Calculated properties

compound & system & theory & remark & result \\
\hline
a-Al₂O₃ (7.2 OH/nm²) & reaction O-H* + Mo(PhEt)2 → O-Mo(PhEt)(PhEt·H)* (Mo(PhEt)2 = bis(ethylbenzene)molybdenum) at a full inhibitor layer of ethanol (bound by EtOH + OH* → C2H5O* + H2O; 5.4 per nm²), less one molecule per cell,, 1.11 nm² cell & r²SCAN+rVV10 & not checked against measurements; a spectator ligand has slipped on or left its metal; one patch of a glass that a learned potential made; the slab has a lower form & reaction energy from the separated reactants to the adsorbed products 1.26 eV \\
elementary step Al(N(CH₃)₂)Br* → N(CH₃)₂* + AlBr* on Al₃Ti(110) (Al termination) & - & RPBE//rev-vdW-DF2 & this method puts whole depositions too far uphill & reaction energy relative to isolated adsorbed species, without coadsorbate interactions 0.37 eV \\
reaction Hhfac* → hfac* + H* on Ir(211) & Hhfac: hexafluoroacetylacetone (enol), hfac: hexafluoroacetylacetonate & RPBE//rev-vdW-DF2 & not checked against measurements & reaction energy relative to isolated adsorbed species, without coadsorbate interactions -0.55 eV \\
amorphous Ta2O5 with 4.7 OH per nm² & reaction Ru(tmm)(CO)3 → Ru(tmm)(CO)2* + CO (Ru(tmm)(CO)3 = tricarbonyl(trimethylenemethane)ruthenium), 1.27 nm² cell & r²SCAN+rVV10 & not checked against measurements; one patch of a glass that a learned potential made; the slab has a lower form & reaction energy from the separated reactants to the adsorbed products 0.12 eV; overall reaction energy, separated reactants to separated products 0.40 eV; by-product desorption energy 0.27 eV \\
the reaction Hdmpd* → dmpd* + H* on Ru(0001) & Hdmpd: 2,4-dimethyl-1,3-pentadiene, dmpd: 2,4-dimethylpentadienyl & optB88-vdW//rev-vdW-DF2 & not checked against measurements & reaction energy relative to isolated adsorbed species, without coadsorbate interactions -0.40 eV \\
SiHCl₂(ads) → SiCl₂(ads) + H(ads) on Si-terminated PtSi(011) (axes b < a < c) & - & optB88-vdW//rev-vdW-DF2 & not checked against measurements & reaction energy relative to isolated adsorbed species, without coadsorbate interactions -0.27 eV \\
decomposition of an adsorbed C6 chain to adsorbed CCCCC and a carbon adatom on the (321) surface of molybdenum & chain-C6: a chain of bare carbon atoms & optB88-vdW//rev-vdW-DF2 & not checked against measurements & reaction energy relative to isolated adsorbed species, without coadsorbate interactions -0.33 eV \\
reaction Rh(CH₃)Cl₂* + H* → RhCl₂* + CH₄* on the Rh(111) surface & - & r²SCAN+rVV10//rev-vdW-DF2 & this method puts whole depositions too far uphill; the slab's lower magnetic state isn't used & reaction energy relative to isolated adsorbed species, without coadsorbate interactions -0.01 eV \\
the reaction NH2N* → NHN* + H* on Ni(111) & - & r²SCAN+rVV10//rev-vdW-DF2 & not checked against measurements & reaction energy relative to isolated adsorbed species, without coadsorbate interactions 0.25 eV \\
bilayer-stepped 4H-SiC(000-1), otherwise H-saturated & reaction SiH2Cl* + H* → SiH2* + HCl(g) (elimination from an adsorbed fragment; the group's Cl leaves with the other site's H, and its Si atom bonds to that site) at two neighbouring atoms of a step's edge (Si-SiH2Cl and Si-H), 2.62 nm² cell & r²SCAN+rVV10 & not checked against measurements & reaction energy to the separated products 2.43 eV; energy of reaction to the adsorbed products (desorption not included) 2.17 eV; product desorption energy 0.26 eV \\
the reaction cyclo[C(C)CCHCHCH]* → CHCHCHC(C)C* on Ni/Si-terminated NiSi(111) & - & r²SCAN+rVV10//rev-vdW-DF2 & not checked against measurements; the surface itself rearranges & reaction energy relative to isolated adsorbed species, without coadsorbate interactions 1.19 eV \\
surface reaction CH₂CH(ads) → CH₂C(ads) + H(ads) on the Mo/N-terminated (001) plane of β-Mo₂N & - & optB88-vdW//rev-vdW-DF2 & not checked against measurements & reaction energy relative to isolated adsorbed species, without coadsorbate interactions -0.52 eV \\
the reaction PF3* → PF2* + F* on Al/Ir-terminated IrAl(110) & - & optB88-vdW//rev-vdW-DF2 & not checked against measurements & reaction energy relative to isolated adsorbed species, without coadsorbate interactions -0.18 eV \\
reaction Al(CH3CH(CH2)CH3)(N(CH3)2)* → Al(N(CH3)2)* + CH3CH(CH2)CH3* on Al-terminated γ-TiAl(110) & - & r²SCAN+rVV10//rev-vdW-DF2 & this method puts whole depositions too far uphill; the slab's lower magnetic state isn't used & reaction energy relative to isolated adsorbed species, without coadsorbate interactions 0.97 eV \\
Ge(111), with one Cl on each top Ge atom & etch step (*Ge)2GeCl2 → the surface without it + GeCl2(g) (GeCl2 leaving; once the site has reacted with 1 HCl), 1.25 nm² cell & rev-vdW-DF2//r²SCAN+rVV10 & r2SCAN+rVV10 missed its lab check on desorption; includes the strain of a crowded layer & reaction energy to the separated products 0.51 eV; E_des of the gaseous product 0.43 eV \\
the reaction CH3N(C)CH* → CH3NC* + CH* on W(110) & - & RPBE//rev-vdW-DF2 & not checked against measurements & reaction energy relative to isolated adsorbed species, without coadsorbate interactions -1.43 eV \\